DFT results

- Li2YInS4 in P2/m: hybrid DFT (HSE06) calculated energy gap 2.29 eV
- Sc5Pd6In in Immm: DFT (r2SCAN) L* 69, color coordinate a* 7, b* 14, C* 15
- BaHf2F10 in C2/c: DFT (r2SCAN) single-crystal elastic constant C11 56.1 GPa, single-crystal elastic constant C12 27.7 GPa, single-crystal elastic constant C13 44.5 GPa, single-crystal elastic constant C22 59.4 GPa, single-crystal elastic constant C23 29.1 GPa, single-crystal elastic constant C33 63.3 GPa
- BaNb(PO4)2 in C2/m: hybrid DFT (HSE06) calculated minimum direct band gap 2.36 eV
- Cr2RuC in R3m: DFT (r2SCAN) interband contribution to ε2 at 0.5 eV 104, interband contribution to ε2 at 0.75 eV 68, interband contribution to ε2 at 1 eV 61, interband contribution to ε2 at 1.25 eV 56, interband contribution to ε2 at 1.5 eV 55, interband contribution to ε2 at 2 eV 46
- tetragonal LaP2Pt7Sb2 in I4/mmm, No. 139: DFT (r2SCAN) unscreened intraband plasma energy 3.98 eV, lowest principal unscreened plasma frequency 3.41 eV, lowest-energy plasmon 15.71 eV, negative of the ratio of the real to the imaginary part of the permittivity at 633 nm 0.11, solar absorptance at zero transmittance 39 %, T_vis of a 10 nm film 23 %
- monoclinic BiClP in C2/m, No. 12: r2SCAN+rVV10 shifted to the HSE06 gap refractive index along c* at a wavelength of 589 nm 3.31, b-axis refractive index at 589 nm 3.71, na(589 nm) 4.10
- tetragonal AgSr2Zn in P4/mmm, No. 123: DFT (r2SCAN) plasma energy 5.04 eV, RMS Fermi velocity 5.86 ×10⁵ m/s, ρ0 × λ 12.7 ×10⁻¹⁶ Ω m², ωp,min 4.92 eV, largest principal value of ωp 5.28 eV, resistivity × MFP along the best axis 12.5 ×10⁻¹⁶ Ω m²
- orthorhombic CSc4Se3 in Cmmm, No. 65: DFT (r2SCAN) (remark: metallic, and in good metals electrons carry most of the heat) electronic thermal conductivity κe at 300 K estimated using the Wiedemann-Franz law 18 W/m-K, B/G ratio 1.47, longitudinal sound velocity 6.27 km s⁻¹, shear sound velocity 3.74 km s⁻¹, Debye velocity 4.14 km s⁻¹, TD 467 K, minimum lattice thermal conductivity 1.1 W/m-K
- tetragonal IrLaSb in I4_1md, No. 109: r2SCAN+rVV10 mean imaginary part of the interband dielectric function from 800 to 2500 nm 23
- orthorhombic CrHPO3·2H2O in P2_12_12_1, No. 19: r2SCAN+U magnetic moment per atom 0.00 μ_B/atom
- cubic Bi7C12La21V8 in Fm-3m, No. 225: DFT (r2SCAN) logarithmic derivative of the magnetic moment with respect to volume 1.21, hydrostatic bulk modulus 60.9 GPa
- tetragonal Cr2LuNaO8 in I-4m2, No. 119: DFT (r2SCAN) ΔEf -2.37 eV/atom
- monoclinic DyLi3S6Y2 in C2/m, No. 12: DFT (r2SCAN) (remark: 4f levels left out) energy above hull (E_hull) 0.0 meV/atom, density ρ 3.75 g cm⁻³
- La2W2Si2C in C2/m: DFT (r2SCAN) optical reflectivity R at 450 nm 47 %, optical reflectivity R at 550 nm 46 %, optical reflectivity R at 633 nm 47 %, optical reflectivity R at 650 nm 47 %
- tetragonal Ca2Ni3Si4Zn in P-4m2, No. 115: DFT (r2SCAN) mean Ca Bader volume 12.5 Å^3, mean Ni Bader volume 15.7 Å^3, mean Zn Bader volume 14.4 Å^3, mean Si Bader volume 17.0 Å^3
- tetragonal Co5InTi4 in P4/mmm, No. 123: DFT (r2SCAN) 400–700 nm absorption cross section per volume of a sphere in water in the small-particle limit 8.0 μm²/μm³, 700–1350 nm absorption cross section per volume of a sphere in water in the small-particle limit 4.8 μm²/μm³
- cubic CeCl6Cs2Rb in Fm-3m, No. 225: r2SCAN+U barycentre of the filled part of the Ce 4f band referenced to the valence band edge Ev -0.28 eV, Cl 3p orbital occupancy per atom 5.6, barycentre of the filled part of the Cl 3p band referenced to the valence band edge Ev -3.11 eV
- hexagonal EuHgSn in P6_3mc, No. 186: DFT (r2SCAN) Sn 5s orbital occupancy per atom 1.4, normalized first moment of the occupied Sn 5s projected density of states about EF -7.69 eV, Sn 5p orbital occupancy per atom 3.2, normalized first moment of the occupied Sn 5p projected density of states about EF -2.44 eV
- orthorhombic AsCu2O5 in Pnnm, No. 58: hybrid DFT (HSE06) calculated energy gap 0.35 eV
- tetragonal Mo2O8SmTl in P4/nnc, No. 126: DFT (r2SCAN) rigidity modulus 31.4 GPa, tensile modulus 79.2 GPa, ν 0.26, density ρ 6.03 g cm⁻³, hydrostatic bulk modulus 54.0 GPa, A^U 0.36
- hexagonal CoMoP2 in P6_3/mmc, No. 194: DFT (r2SCAN) unscreened intraband plasma energy 4.42 eV, lowest principal unscreened plasma frequency 4.19 eV, lowest-energy plasmon 22.11 eV, interband absorption onset energy 0.69 eV, solar absorptance at zero transmittance 49 %, T_vis of a 10 nm film 27 %
- RaEuTa2O7 in Immm: DFT (r2SCAN) calculated energy gap 0.00 eV
- monoclinic C14H19NO5S in P2_1, No. 4: r2SCAN+rVV10 magnitude of e²qQ/h at the S site 10.1 MHz, highest-frequency S NQR line 5.33 MHz
- Ti6RuGa3 in P21/m: DFT (r2SCAN) DOS(EF) 0.58 per eV per atom
- orthorhombic AsBNb3 in Cmcm, No. 63: DFT (r2SCAN) As 4p orbital occupancy per atom 3.5, normalized first moment of the occupied As 4p projected density of states about EF -4.83 eV
- rhombohedral As3BiTe4Y8 in R-3m, No. 166: r2SCAN+rVV10 EFG Vzz (Bi) 2.73 ×10²¹ V/m², EFG asymmetry parameter η at the Bi site 0.00, magnitude of e²qQ/h at the Bi site 27.9 MHz, highest-frequency Bi NQR line 4.64 MHz, EFG Vzz (As) -0.85 ×10²¹ V/m², EFG asymmetry parameter η at the As site 0.92
- CuSeO3 in P21/m: r2SCAN+rVV10 calculated energy gap 1.21 eV; vs expt.: CuSeO3 (phase not stated): band gap 3.9 eV
- cubic ordered RbMg0.5Cd0.5F3 in Fm-3m, No. 225: DFT (r2SCAN) rigidity modulus 36.4 GPa, tensile modulus 93.3 GPa, ν 0.28, density ρ 4.65 g cm⁻³, hydrostatic bulk modulus 71.1 GPa, A^U 0.15
- Y4SnGeN2 in P-6m2: DFT (r2SCAN) ΔEf -1.29 eV/atom
- trigonal At2Ce2Pb in P-3m1, No. 164: r2SCAN+rVV10 calculated energy gap 0.52 eV
- orthorhombic AgCa2F8Ga in Cmmm, No. 65: DFT (r2SCAN) me* 0.62 m₀